- monoclinic Ga5AlP4As2 (space group Pm): GFN1-xTB (tight binding) bulk elastic modulus 65 GPa
- rhombohedral PdAuBi6(11-20) (space group R-3), 10.5 Å film: DFT (PBEsol) density of states within about 0.2 eV of the Fermi energy 0.480 states/eV per atom
- monoclinic Ca6SeTe2S3 (space group C2): SOGGA11 bulk elastic modulus 43 GPa
- orthorhombic RuWO5(110) (space group Amm2), 4.0 Å film: hybrid DFT (HSE06) (remark: doubtful: the gap is so narrow that the bands may be crossed or inverted) calculated band gap 0.05 eV
- monoclinic ordered Sn0.5Ge0.5(100) (space group P2_1), 12.6 Å film, hydrogen-capped: SOGGA calculated band gap 0.59 eV
- cubic Cs2ThI6 (space group Fm-3m): PET-MAD-S 1.6 (machine-learned potential) bulk elastic modulus 9 GPa
- tetragonal K4OBr2(100) (space group I4/mmm), 7.7 Å film: DFT (PBEsol) calculated band gap 0.88 eV
- L12 TiPd3 (space group Pm-3m), zinc-for-palladium substitution (Zn_Pd), 1 in 24: DFT (LDA) (remark: doubtful: it includes the strain energy of another functional's geometry) energy of substitution 1.11 eV